Calculated properties

ωB97M-V without VV10//ωB97X-D3(BJ) gives gaseous ZrClBr (name: bromochlorozirconium) a dipole moment of 1.69 D.

ωB97M-V without VV10//ωB97X-D3(BJ) gives gaseous PbOCl (name: chlorooxolead) a dipole moment of 4.51 D.

ωB97X-D3(BJ) gives gaseous Al(N(CH3)2)2I a dipole moment of 2.30 D.

PBE0-D3(BJ) predicts that gaseous [InMeCl2]2 has a dipole moment of 1.49 D, a HOMO energy of -8.46 eV, a calculated HOMO-LUMO gap of 6.83 eV, a zero-point energy of 201.9 kJ/mol, a standard entropy at 298 K of 541 J/(mol K) and a harmonic wavenumber of the strongest infrared band of 236 cm-1.

ωB97X-D3(BJ) gives gaseous RhH(EtCp)Cl(CO) a dipole moment of 5.44 D.

scalar-relativistic r²SCAN gives the F + In system (two neutral atoms in free space) (lowest electronic state found, positive if the In end is positive) a dipole moment (0.5 Å apart) of -1.25 D, a dipole moment (0.6 Å apart) of -1.13 D, a dipole moment (0.7 Å apart) of -1.49 D, a dipole moment (0.8 Å apart) of -1.73 D, a dipole moment (0.9 Å apart) of -1.74 D and a dipole moment (1 Å apart) of -3.77 D.

ωB97M-V without VV10//ωB97X-D3(BJ) predicts that gaseous ScCl2(NHMe) (name: dichloro(methylamido)scandium) has a dipole moment of 3.01 D.

rev-vdW-DF2 gives gaseous In2(C7H13N2)2(Me)4 (C7H13N2 has SMILES CC(C)[N-]C1=NCCC1) (from the crystal with space group P21/c, 2 formula units per primitive cell, hypothetical packing copied from the Al analogue) a dipole moment of 0.00 D, a mean In-N bond length of 2.240 Å and a mean In-C bond length of 2.187 Å.

scalar-relativistic r²SCAN gives the K + Pt system (two neutral atoms in free space) (lowest electronic state found, positive if the Pt end is positive) a dipole moment (1.3 Å apart) of -2.87 D, a dipole moment (1.4 Å apart) of -3.53 D, a dipole moment (1.5 Å apart) of -4.11 D, a dipole moment (1.6 Å apart) of -4.61 D, a dipole moment (1.8 Å apart) of -5.40 D and a dipole moment (2 Å apart) of -6.07 D.

PBE0-D3(BJ) predicts that gaseous HfCl3(OMe) has a dipole moment of 3.25 D, a HOMO energy of -9.13 eV, a calculated HOMO-LUMO gap of 7.85 eV, a zero-point energy of 118.8 kJ/mol, a standard entropy at 298 K of 417 J/(mol K) and a harmonic wavenumber of the strongest infrared band of 1232 cm-1.

PBE0-D3(BJ) predicts that gaseous Bi(NMe2)3 has a dipole moment of 1.17 D, a HOMO energy of -5.55 eV, a calculated HOMO-LUMO gap of 4.94 eV, a zero-point energy of 640.7 kJ/mol, a standard entropy at 298 K of 519 J/(mol K) and a harmonic wavenumber of the strongest infrared band of 2943 cm-1.

scalar-relativistic r²SCAN predicts that the Fe + Cu system (two neutral atoms in free space) (lowest electronic state found, positive if the Cu end is positive) has a dipole moment (1.2 Å apart) of -0.25 D, a dipole moment (1.3 Å apart) of 0.05 D, a dipole moment (1.4 Å apart) of -0.02 D, a dipole moment (1.5 Å apart) of -0.10 D, a dipole moment (1.6 Å apart) of -0.19 D and a dipole moment (1.8 Å apart) of -0.38 D.